Computed values

| crystal | symmetry | system | theory | result |
|---|---|---|---|---|
| As2 Lu3 S1 | P3̄m1, trigonal | cell parameters taken from Sc₃As₂S | revTPSS | density of states within about 0.2 eV of the Fermi level 0.215 states/eV per atom |
| Bi2 La2 P1 Sb1 Y2 | P2/m, monoclinic | (100) in-plane biaxial strain of -2.4% | LDA | density of states within about 0.2 eV of the Fermi level 0.176 states/eV per atom; energy relative to the unstrained cell 10.34 meV/atom; mean in-plane stress, positive in tension -2.388 GPa |
| ZrN | P-62m | -1.2% biaxial strain in the (0001) plane | PBEsol | density of states within about 0.2 eV of the Fermi level 0.668 states/eV per atom; energy relative to the unstrained cell 5.375 meV/atom; mean in-plane stress, positive in tension -5.625 GPa |
| Au1 Mg2 Sr1 | Cmcm, orthorhombic | - | PBEsol | density of states within about 0.2 eV of the Fermi level 0.587 states/eV per atom; shear modulus (Hill average) 22.02 GPa; Young's modulus (Hill average) 55.74 GPa; Poisson's ratio (Hill average) 0.266; longitudinal speed of sound in a polycrystal 3.561 km/s; transverse speed of sound in a polycrystal 2.011 km/s |
| Al1 Mn1 Si1 | I4/mmm, tetragonal | - | optB86b-vdW | density of states within about 0.2 eV of the Fermi level 0.745 states/eV per atom |
| Au2 Ca1 | Imma, orthorhombic | cell parameters taken from CaZn₂ | OFR2 | density of states within about 0.2 eV of the Fermi level 0.343 states/eV per atom |
| PdGe2 | Pnnm | - | r2SCAN+rVV10 | density of states within about 0.2 eV of the Fermi level 0.328 states/eV per atom |
| BaPd2Sn | R-3m | on the lattice of BaRh2Sn | SCAN+rVV10 | density of states within about 0.2 eV of the Fermi level 0.539 states/eV per atom; mean Fermi velocity 6.515 10⁵ m/s |
| ZrCuSn | P63/mmc | - | rSCAN | density of states within about 0.2 eV of the Fermi level 0.359 states/eV per atom; energy relative to the P63mc structure 14.39 meV/atom |
| Ag3 In2 Zn1 | P4/mmm, tetragonal | - | optB88-vdW | density of states within about 0.2 eV of the Fermi level 0.283 states/eV per atom |
| Ga2 S2 Te1 | R3m, rhombohedral | cell parameters taken from Sb₂S₂Te | optB86b-vdW | density of states within about 0.2 eV of the Fermi level 0.374 states/eV per atom |
| Co3 Ni2 Pd1 | P6̄m2, hexagonal | - | r2SCAN+rVV10 | density of states within about 0.2 eV of the Fermi level 0.930 states/eV per atom; spin polarisation near the Fermi level -70.13 %; largest spin moment on one atom 2.031 μB |
| Ni8N | Fm-3m | - | LDA (VWN) | density of states within about 0.2 eV of the Fermi level 1.444 states/eV per atom; spin polarisation near the Fermi level -38.45 %; largest spin moment on one atom 0.566 μB |
| F1 O2 Pd1 | C222₁, orthorhombic | - | HISS | density of states within about 0.2 eV of the Fermi level 0.368 states/eV per atom |
| Cr2 F2 O1 Sr2 Te2 | I4/mmm, tetragonal | under an applied pressure of 12 GPa | PBEsol+U | density of states within about 0.2 eV of the Fermi level 0.189 states/eV per atom; spin polarisation near the Fermi level 100 %; largest spin moment on one atom 3.830 μB |
| anti-ThCr2Si2-type Gd₂BiO₂ | - | uniaxially strained by +0.5% along [001] | BEEF-vdW | density of states within about 0.2 eV of the Fermi level 0.162 states/eV per atom; spin polarisation near the Fermi level -18.98 %; largest spin moment on one atom 6.742 μB; energy relative to the unstrained cell 0.055 meV/atom; uniaxial stress, positive in tension 0.393 GPa |